First-principles data

gas-phase reaction Hf(MeCp)2(CH3)2 + cyclo[NHSiH2NHSiH2] → Hf(cyclo[NSiH2NHSiH2])(MeCp)(CH3)2 + MeCpH, second reactant: a molecular model of a silazane ring of two Si; surface modeled: silicon nitride; MeCpH: 1-methylcyclopentadiene by transition-state theory with Eckart tunneling on r2SCAN-D4//ωB97X-D3(BJ) (remark: not checked against measurements; a structure keeps a stray imaginary mode) -> log₁₀[k_∞(100 °C)/(cm³ molec⁻¹ s⁻¹)] -30.3, log₁₀[k_∞(200 °C)/(cm³ molec⁻¹ s⁻¹)] -27.3, log₁₀[k_∞(300 °C)/(cm³ molec⁻¹ s⁻¹)] -25.2, log₁₀[k_∞(400 °C)/(cm³ molec⁻¹ s⁻¹)] -23.8
vapor-phase conversion of Co(CH2CHCH2)(CO)2 into Co(CH2CHCH2)(SiH3)2(CO)2 via Si2H6 oxidative addition by PBE0-D3(BJ)//ωB97X-D3(BJ) (remark: the same calculation in ωB97M-V missed its lab check on activation energies) -> ΔH‡(298 K) relative to separated reactants on the singlet surface 25.9 kJ/mol
amorphous Al2O3 film surface with an areal OH density of 7.2/nm², reaction O-H* + MoF6 → O-MoF5* + HF at a full inhibitor layer of acetic acid (bound by AcOH + OH* → C2H3O2* + H2O; 5.4 per nm²), 1.11 nm² cell by HSE06-D3(BJ)//r2SCAN+rVV10 (remark: not checked against measurements; from a constrained structure, not a true saddle; one patch of a glass that a learned potential made; the constraint may raise the top; the reference layer relaxed to a lower form; the slab has a lower form; the true top may be higher) -> transition-state energy relative to the separated reactants 2.76 eV, activation barrier relative to the adsorbed state 3.14 eV, ΔE_TS, inhibited minus uninhibited surface, each at its best site 4.02 eV
gaseous IrMeCl2⁺, cation of: dichloro(methyl)iridium by ωB97M-V//ωB97X-D3(BJ) (remark: a ground state's spin is unsure) -> multiplicity of the most stable spin state 4